Simulation summary

[PBE] ordered PtGe₀.₂₅Si₀.₇₅ (space group Pm), +1% biaxial strain in the (001) plane: volume per atom = 16 Å³/atom